Relaxed structures from a DFT study of a Ga vacancy near the interface of HfO2 on GaAs(110)

They can include metastable forms and reference structures, such as a clean host or a free molecule. Learned potentials proposed many of the starting structures, and made any amorphous part.

A periodic cell (As48Ga47H4Hf39O78, net moment 1 μB), relaxed in HSE06:
216
Lattice="11.3358 0 0 0 12.0234 0 -0.0142 0.5917 27.5038" pbc="T T T"
As 7.046 0.123 0.004
Ga 8.199 2.286 0.126
As 1.246 0.112 0.309
As 6.89 4.4 0.306
Ga 2.837 2.047 0.441
As 1.338 4.044 0.452
Ga 8.69 10.375 0.484
Ga 2.652 10.153 0.583
Ga 8.518 6.176 0.667
As 7.328 8.322 0.662
Ga 2.624 6.043 0.814
As 1.27 8.088 0.764
Ga 5.846 0.178 2.2
As 9.818 2.2 2.188
Ga 0.01 0.24 2.408
As 4.304 2.139 2.433
Ga 5.646 4.205 2.437
As 4.298 10.248 2.384
Ga 11.308 4.117 2.473
Ga 5.696 8.246 2.519
As 9.972 10.248 2.544
As 4.276 6.244 2.559
As 9.962 6.168 2.603
Ga 11.312 8.212 2.835
As 7.101 0.171 4.344
Ga 8.519 2.163 4.29
As 1.45 0.239 4.412
Ga 2.911 2.192 4.444
As 1.449 4.203 4.437
As 7.088 4.17 4.423
Ga 2.813 10.182 4.389
Ga 2.766 6.288 4.539
As 7.125 8.181 4.493
Ga 8.536 10.187 4.503
Ga 8.549 6.142 4.616
As 1.3 8.314 4.88
Ga 5.702 0.158 6.35
As 9.926 2.199 6.319
Ga 0.029 0.165 6.417
Ga 5.688 4.16 6.431
Ga 11.292 4.264 6.393
As 10.06 10.115 6.422
As 4.261 10.217 6.393
As 4.277 2.171 6.467
As 4.281 6.201 6.473
As 10.083 6.417 6.482
Ga 5.692 8.215 6.468
Ga 8.525 2.163 8.327
As 7.165 12.144 8.31
As 1.445 4.19 8.356
As 7.088 4.167 8.437
Ga 8.571 6.136 8.352
As 1.445 8.192 8.44
Ga 8.622 10.096 8.444
Ga 2.838 10.214 8.393
As 1.408 0.186 8.466
Ga 2.843 2.163 8.457
Ga 2.863 6.178 8.466
As 7.12 8.164 8.454
As 9.98 2.199 10.314
Ga 5.705 12.148 10.301
Ga 0.073 4.198 10.358
Ga 5.631 4.161 10.42
As 9.918 6.156 10.42
Ga 5.666 8.22 10.428
As 4.196 10.195 10.441
As 4.255 2.13 10.456
As 4.258 6.208 10.505
Ga 0.046 8.115 10.479
As 10.005 10.149 10.489
Ga 0.029 12.198 10.524
Ga 8.493 2.273 12.228
As 7.285 12.17 12.185
As 1.537 4.158 12.321
Ga 8.395 6.205 12.338
As 7.023 4.191 12.428
As 7.025 8.22 12.444
As 1.452 8.105 12.536
Ga 8.577 10.106 12.486
Ga 2.74 10.198 12.479
Ga 2.923 2.11 12.566
Ga 2.975 6.137 12.636
As 1.365 12.224 12.629
Ga 5.686 12.087 13.923
Ga 0.001 4.491 14.143
As 10.012 2.339 14.182
As 9.673 6.233 14.395
Ga 11.18 8.189 14.408
As 4.16 10.226 14.398
As 4.356 2.049 14.547
Ga 5.692 4.158 14.526
Ga 5.646 8.238 14.499
Ga 11.125 12.235 14.625
As 4.289 6.181 14.742
As 9.8 10.191 14.667
H 8.973 2.404 15.281
O 1.145 5.051 15.441
O 6.476 11.686 15.598
H 6.61 8.456 15.713
O 7.01 4.134 15.964
O 0.396 8.024 16.309
O 0.076 0.745 16.511
Hf 4.361 11.951 16.612
Hf 8.321 5.625 16.735
Hf 1.565 6.265 16.825
O 8.656 7.897 17.211
O 9.055 3.828 17.305
Hf 10.231 9.072 17.331
O 6.525 6.308 17.44
Hf 7.221 11.62 17.387
O 3.075 1.217 17.465
O 5.853 1.206 17.464
O 2.729 10.779 17.48
Hf 10.382 2.344 17.65
Hf 6.916 2.878 17.629
O 3.234 7.504 17.634
O 8.525 1.323 17.699
O 2.89 4.933 17.71
O 5.36 10.53 17.765
O 8.969 10.666 17.809
O 5.087 3.796 17.868
Hf 4.633 5.955 18.021
O 0.242 5.567 18.062
Hf 1.293 12.219 18.061
O 1.074 2.48 18.21
Hf 3.199 3.04 18.394
Hf 3.696 9.317 18.477
O 8.715 5.962 18.739
O 0.052 10.439 18.676
Hf 7.416 7.576 18.93
O 10.811 0.953 19.132
O 10.619 7.959 19.062
O 5.271 7.763 19.234
O 7.25 11.799 19.49
Hf 10.543 5.95 19.649
Hf 9.322 11.715 19.597
O 7.149 3.232 19.668
O 10.411 3.478 19.678
O 2.146 9.097 19.868
O 7.665 9.285 19.873
O 1.932 0.7 19.987
O 4.906 5.245 19.992
O 4.332 2.163 20.051
O 2.24 3.77 20.058
O 4.208 10.368 20.216
Hf 0.712 2.428 20.441
Hf 0.153 9.175 20.378
Hf 6.274 10.492 20.657
O 7.241 6.832 20.83
Hf 8.769 3.408 20.936
O 8.935 1.265 20.978
Hf 5.52 3.47 20.979
O 0.66 6.391 21.055
O 10.114 10.613 21.084
O 9.395 5.3 21.232
Hf 3.486 0.609 21.251
Hf 5.253 6.817 21.263
O 3.283 7.08 21.458
Hf 2.256 5.175 21.577
O 5.417 12.119 21.616
O 10.048 8.062 21.693
Hf 3.113 9.176 21.746
O 5.277 8.839 21.888
O 0.157 1.299 22.09
O 0.891 3.703 22.124
O 7.21 4.343 22.123
O 1.133 8.93 22.233
O 4.099 4.286 22.255
O 7.521 10.858 22.347
O 2.885 1.879 22.598
Hf 8.166 6.27 22.587
O 3.051 11.074 22.563
O 5.92 2.328 22.721
Hf 9.192 9.588 22.752
Hf 9.663 0.911 22.874
O 9.306 3 22.86
Hf 0.19 7.261 23.075
O 5.867 6.521 23.184
O 7.737 8.278 23.341
O 1.767 5.907 23.393
Hf 6.25 12.283 23.409
O 9.977 6.07 23.627
Hf 0.948 2.419 23.752
O 10.025 11.157 23.801
Hf 5.798 8.66 23.918
O 7.903 1.148 24.048
Hf 4.216 3.049 23.975
Hf 7.59 3.193 24.021
O 3.518 8.859 23.96
O 10.249 8.612 24.195
O 5.533 10.614 24.306
O 4.583 0.958 24.488
O 7.801 5.332 24.485
O 10.713 1.456 24.617
Hf 3.412 11.379 24.56
O 1.712 12.436 24.669
O 2.416 3.229 24.844
O 3.998 5.051 24.8
O 0.174 4.245 24.914
O 5.912 3.548 25.022
Hf 5.808 5.693 25.205
O 0.876 7.291 25.183
Hf 2.022 5.263 25.302
Hf 9.804 5.105 25.388
O 0.947 9.878 25.363
Hf 11.299 11.678 25.408
O 5.681 7.633 25.563
Hf 2.541 8.551 25.692
O 8.8 3.393 25.8
Hf 10.724 8.584 26.104
O 3.408 10.327 26.32
O 3.102 6.782 26.435
O 9.733 6.79 26.584
O 9.995 10.441 26.598
H 3.89 2.612 26.796
H 6.426 8.85 26.964

A periodic cell (As96Ga95H8Hf78O156, charge +3), relaxed in HSE06:
433
Lattice="11.3358 12.0234 0 -11.3358 12.0234 0 -0.0142 0.5917 27.5038" pbc="T T T"
As 7.035 12.124 -0.002
Ga -3.144 14.296 0.09
Ga 8.191 14.286 0.085
As -10.086 12.126 0.3
As 1.26 12.133 0.296
As -4.45 16.399 0.29
As 6.889 16.387 0.276
As 1.348 4.025 0.442
Ga -2.659 10.37 0.434
Ga -8.496 14.051 0.43
Ga 2.838 14.076 0.429
As 1.327 16.056 0.435
Ga 8.689 10.364 0.466
Ga -2.846 6.154 0.598
As -4.007 8.31 0.634
Ga -8.683 10.147 0.562
Ga 2.654 10.151 0.569
Ga -2.835 18.18 0.627
As 1.297 8.076 0.75
As 7.326 8.309 0.654
As 1.29 20.098 0.721
Ga 2.629 6.02 0.8
Ga 2.624 18.047 0.787
As -1.527 2.164 2.175
Ga -5.481 12.199 2.185
Ga 5.846 12.213 2.197
As -1.527 14.204 2.178
Ga 0.019 0.222 2.39
Ga -0.031 4.064 2.429
As -7.029 10.245 2.361
As 4.302 10.234 2.381
Ga 0.013 12.267 2.371
As -7.023 14.134 2.413
As 4.311 14.148 2.412
Ga -0.027 16.108 2.447
Ga -5.681 16.196 2.412
Ga 5.669 16.206 2.402
As -1.39 6.118 2.53
As 4.314 6.219 2.521
Ga -5.653 8.238 2.469
Ga 5.706 8.241 2.507
As -1.387 10.266 2.515
As 4.318 18.229 2.493
As -1.376 22.268 2.544
As -1.38 18.161 2.557
Ga -0.151 8.198 2.659
Ga -0.08 20.221 2.694
As -4.244 12.189 4.348
As 7.105 12.201 4.335
Ga -2.808 14.172 4.285
Ga 8.534 14.195 4.284
As 1.474 4.133 4.381
Ga -2.877 6.183 4.44
Ga -8.463 10.238 4.388
Ga -2.855 10.196 4.433
Ga 2.841 10.264 4.386
As -9.901 12.234 4.417
As 1.439 12.261 4.399
Ga -8.397 14.16 4.43
Ga 2.938 14.209 4.429
As -4.239 16.171 4.407
As 1.469 16.182 4.397
As 7.095 16.182 4.42
Ga 2.826 6.167 4.478
As -4.253 8.198 4.473
As 7.123 8.199 4.493
Ga 8.519 10.226 4.501
Ga -2.843 18.176 4.501
Ga 2.86 18.216 4.473
As 1.473 20.236 4.548
As 1.394 8.209 4.554
As -1.398 2.21 6.33
As -1.4 14.186 6.327
Ga 0.04 0.205 6.442
Ga 0.056 4.192 6.353
As -1.372 6.243 6.419
As 4.313 6.199 6.443
As -1.365 10.147 6.433
As -7.082 10.211 6.421
As 4.3 10.206 6.373
Ga -5.632 12.18 6.362
Ga 0.047 12.204 6.406
Ga 5.739 12.243 6.351
Ga -5.61 16.157 6.429
Ga 0.047 16.188 6.384
Ga 5.699 16.213 6.436
Ga -5.674 8.207 6.458
Ga 5.742 8.207 6.492
As -7.047 14.182 6.466
As 4.29 14.206 6.465
As -1.379 18.199 6.458
As 4.281 18.21 6.476
Ga 0.036 20.22 6.526
As -1.37 22.236 6.481
As 0.137 8.199 6.683
As -4.187 12.173 8.344
Ga -2.799 14.197 8.347
Ga 8.538 14.222 8.349
As 1.44 4.15 8.381
Ga -2.826 6.229 8.435
Ga -8.486 10.208 8.443
Ga 3.145 10.637 8.428
As 7.136 12.195 8.362
As -4.225 16.203 8.447
As 1.465 16.233 8.378
As 7.121 16.223 8.433
Ga 3.169 5.795 8.51
As -4.253 8.21 8.462
As 7.151 8.21 8.47
Ga -2.785 10.155 8.47
Ga 8.588 10.211 8.5
As -9.924 12.194 8.49
As 1.387 12.254 8.486
Ga -8.454 14.135 8.468
Ga 2.88 14.247 8.467
Ga -2.784 18.198 8.459
Ga 2.884 18.23 8.494
As 1.457 20.213 8.512
As -1.343 2.201 10.33
Ga -5.629 12.169 10.334
As -1.341 14.238 10.324
Ga 0.1 4.169 10.41
As -1.409 6.123 10.434
Ga 5.718 8.248 10.436
Ga 5.719 12.233 10.353
Ga -5.666 16.171 10.448
Ga 0.088 16.234 10.375
Ga 5.654 16.23 10.434
Ga -5.691 8.244 10.46
As -7.131 10.226 10.47
As -1.319 10.198 10.474
As 4.226 10.212 10.512
As -7.071 14.166 10.481
As 4.26 14.199 10.482
As -1.382 18.203 10.455
As 4.268 18.242 10.522
Ga 0.077 20.172 10.538
As -1.318 22.19 10.512
As 4.297 6.237 10.574
Ga -11.288 12.207 10.56
Ga 0.06 12.246 10.594
Ga -0.206 8.129 10.921
As -4.03 12.196 12.196
As 7.304 12.193 12.216
Ga -2.813 14.311 12.25
Ga 8.518 14.315 12.253
As 1.542 16.211 12.334
As 1.548 4.143 12.354
Ga -2.972 6.214 12.383
As -4.3 8.243 12.445
As -4.287 16.225 12.444
As 7.032 16.212 12.44
Ga -2.926 18.243 12.359
As 7.049 8.239 12.453
Ga -2.763 10.132 12.521
Ga 8.599 10.129 12.503
Ga -8.587 10.209 12.509
Ga 2.726 10.256 12.533
As 1.498 8.122 12.627
Ga -8.395 14.122 12.593
Ga 2.933 14.188 12.595
As 1.464 20.144 12.578
Ga 2.973 6.099 12.702
As -9.963 12.23 12.657
As 1.373 12.269 12.675
Ga 2.988 18.182 12.662
Ga -5.629 12.094 13.938
Ga 5.693 12.121 13.941
As -1.308 2.354 14.2
Ga 0.001 4.504 14.168
As -1.311 14.393 14.199
Ga 0.009 16.549 14.156
As -1.656 6.247 14.402
As -7.151 10.236 14.407
As 4.185 10.237 14.401
As -1.659 18.279 14.409
Ga -0.15 20.232 14.431
Ga -0.166 8.205 14.472
Ga -5.671 8.252 14.518
Ga 5.664 8.25 14.499
Ga -5.626 16.18 14.539
Ga 5.702 16.197 14.548
As -6.959 14.08 14.556
As 4.361 14.097 14.565
As 4.324 6.189 14.748
As -1.538 10.21 14.675
Ga 11.124 12.242 14.65
Ga -0.231 12.261 14.663
As 4.315 18.219 14.749
As -1.539 22.23 14.678
H -2.366 14.466 15.281
H 8.978 14.463 15.286
O 1.179 5.115 15.406
O 1.176 17.115 15.424
O -4.84 11.691 15.601
O 6.469 11.69 15.606
H -4.685 8.468 15.71
H 6.625 8.468 15.71
O -4.319 16.158 15.962
O 7.022 16.16 15.962
O 0.4 8.044 16.329
O 0.396 20.063 16.317
O 0.077 0.748 16.515
O 0.073 12.77 16.519
Hf -6.969 11.949 16.628
Hf 4.366 11.948 16.634
Hf -3.015 17.658 16.746
Hf -3.011 5.634 16.751
Hf 1.56 18.299 16.844
Hf 1.567 6.272 16.851
O -2.677 7.895 17.216
O -2.683 19.92 17.213
O -2.283 3.832 17.315
O -2.291 15.854 17.317
Hf -1.106 21.096 17.345
O -4.808 6.309 17.44
Hf -1.106 9.075 17.364
Hf -4.107 11.627 17.396
Hf 7.231 11.629 17.393
O -4.815 18.335 17.436
O -8.602 10.78 17.483
O 2.732 10.776 17.484
O -8.263 13.241 17.458
O -5.484 13.231 17.468
O 3.072 13.239 17.464
O 5.849 13.23 17.473
O 3.234 7.499 17.634
Hf -4.415 14.903 17.634
Hf 6.917 14.903 17.631
O 3.233 19.528 17.632
Hf -0.954 2.35 17.666
O 2.889 4.931 17.707
O -2.81 13.35 17.7
O 8.522 13.35 17.687
Hf -0.956 14.379 17.674
O 2.886 16.96 17.712
O -5.971 10.53 17.771
O 5.362 10.527 17.775
O -2.361 10.67 17.811
O 8.973 10.669 17.811
O -6.248 15.822 17.865
O 5.086 15.822 17.858
O 0.219 5.554 18.043
Hf 4.636 5.948 18.032
O 0.218 17.577 18.046
Hf 4.633 17.977 18.021
Hf -10.042 12.217 18.065
Hf 1.294 12.218 18.069
O 1.075 2.479 18.211
O 1.075 14.499 18.213
Hf -8.134 15.059 18.394
Hf 3.2 15.064 18.391
Hf -7.639 9.315 18.48
Hf 3.696 9.313 18.484
O -2.623 5.966 18.749
O 0.052 10.437 18.687
O -2.626 17.99 18.746
O 0.052 22.463 18.681
Hf -3.923 7.579 18.938
Hf -3.923 19.604 18.936
O -0.707 7.953 19.067
O -0.524 12.974 19.139
O 10.81 12.976 19.135
O -0.709 19.979 19.059
O -6.065 7.765 19.233
O 5.27 7.763 19.237
O -4.082 11.799 19.495
O 7.256 11.798 19.49
Hf -2.011 11.712 19.608
Hf 9.327 11.708 19.605
Hf -0.795 17.971 19.648
O -0.922 3.477 19.68
Hf -0.793 5.939 19.652
O -4.186 15.252 19.67
O 7.15 15.252 19.664
O -0.924 15.493 19.678
O 2.148 9.09 19.87
O -3.66 9.287 19.878
O 7.677 9.286 19.878
O 2.149 21.116 19.866
O -9.402 12.722 19.986
O 1.932 12.716 19.991
O -7.003 14.181 20.048
O 4.331 14.181 20.046
O -6.431 17.265 19.995
O 4.906 17.265 19.987
O 2.242 3.768 20.054
O 2.241 15.789 20.054
O -7.13 10.372 20.218
O 4.204 10.367 20.22
Hf 0.717 2.424 20.445
Hf 0.159 9.172 20.388
Hf 0.717 14.445 20.447
Hf 0.159 21.196 20.379
Hf -5.061 10.49 20.657
Hf 6.274 10.49 20.652
O -4.096 6.829 20.831
O -4.095 18.853 20.831
Hf -2.567 3.401 20.935
Hf -2.565 15.426 20.938
O -2.4 13.284 20.982
O 8.937 13.285 20.979
Hf -5.815 15.486 20.978
Hf 5.52 15.488 20.972
O 0.663 18.409 21.046
O 0.663 6.383 21.051
O -1.217 10.611 21.092
O -1.215 22.633 21.089
O -1.941 5.294 21.23
Hf -7.846 12.622 21.248
Hf 3.489 12.625 21.25
O -1.939 17.317 21.229
Hf 5.253 6.814 21.265
Hf 5.251 18.836 21.26
O 3.284 7.075 21.458
O 3.283 19.099 21.452
Hf 2.265 5.168 21.572
O -5.914 12.117 21.616
O 5.421 12.116 21.611
Hf 2.262 17.193 21.567
O -1.283 8.057 21.688
Hf -8.219 9.172 21.744
Hf 3.118 9.171 21.747
O -1.286 20.078 21.683
O -6.054 8.835 21.883
O 5.281 8.836 21.887
O 0.159 1.293 22.091
O 0.901 3.696 22.126
O 0.157 13.317 22.094
O 0.895 15.722 22.122
O -4.125 16.361 22.121
O 7.209 16.36 22.116
O 1.137 8.924 22.239
O 4.101 16.303 22.248
O 1.136 20.948 22.232
O 7.519 10.849 22.346
O -3.814 10.852 22.349
O -7.234 16.301 22.254
Hf -3.171 6.263 22.584
O -8.282 11.068 22.566
O 3.058 11.069 22.569
O -8.445 13.892 22.599
O 2.885 13.896 22.597
Hf -3.168 18.287 22.584
Hf -2.146 9.582 22.746
O -5.411 14.346 22.723
O 5.922 14.345 22.717
Hf -2.145 21.606 22.742
O -2.03 2.997 22.86
Hf -1.673 12.93 22.877
Hf 9.664 12.932 22.875
O -2.028 15.02 22.863
Hf 0.192 7.25 23.063
Hf 0.191 19.276 23.059
O -5.468 6.514 23.181
O -5.467 18.539 23.185
O -3.596 8.269 23.338
O -3.594 20.292 23.339
O 1.771 5.903 23.388
Hf -5.082 12.276 23.411
Hf 6.253 12.275 23.405
O 1.77 17.926 23.383
O -1.357 6.062 23.62
O -1.357 18.086 23.621
Hf 0.956 2.406 23.75
O -1.308 11.148 23.802
Hf 0.948 14.439 23.75
O -1.314 23.173 23.801
Hf -5.533 8.657 23.913
Hf 5.809 8.658 23.915
O -7.809 8.844 23.947
O 3.527 8.847 23.953
O 7.902 13.165 24.048
Hf -7.118 15.064 23.972
Hf 4.214 15.064 23.965
Hf -3.753 15.21 24.011
Hf 7.578 15.207 24.005
O -3.432 13.166 24.053
O -1.087 8.602 24.187
O -1.087 20.628 24.182
O -5.802 10.608 24.309
O 5.535 10.609 24.312
O -3.535 5.319 24.478
O -6.748 12.978 24.493
O 4.587 12.977 24.489
O -3.532 17.346 24.482
O -0.619 1.449 24.616
Hf -7.92 11.379 24.556
Hf 3.42 11.377 24.559
O -0.62 13.471 24.62
O -9.623 12.431 24.674
O 1.716 12.425 24.675
O 2.42 3.22 24.85
O 3.996 5.048 24.791
O 2.418 15.241 24.849
O 3.994 17.068 24.781
O 0.179 4.235 24.91
O 0.176 16.257 24.902
O -5.424 15.569 25.023
O 5.908 15.566 25.018
O 0.88 7.282 25.179
Hf -5.53 17.714 25.189
Hf 5.802 17.711 25.182
O 0.873 19.303 25.171
Hf 2.023 5.253 25.287
Hf 2.022 17.277 25.282
O 0.948 21.893 25.345
Hf -1.532 5.085 25.368
O 0.953 9.864 25.361
Hf -0.036 11.668 25.392
Hf -1.528 17.117 25.373
Hf -0.04 23.691 25.394
O -5.65 7.626 25.559
O 5.685 7.629 25.563
Hf 2.551 8.538 25.668
Hf 2.542 20.562 25.664
O -2.534 3.373 25.79
O -2.531 15.406 25.797
Hf -0.604 8.569 26.081
Hf -0.609 20.595 26.081
O -7.928 10.311 26.313
O 3.409 10.31 26.325
O 3.104 6.774 26.438
O 3.102 18.793 26.42
O -1.602 6.774 26.567
O -1.335 10.427 26.596
O -1.608 18.805 26.574
O -1.338 22.451 26.602
H -7.435 14.624 26.796
H 3.901 14.637 26.797
H -4.922 8.832 26.944
H 6.401 8.834 26.971
As -4.316 12.73 27.488
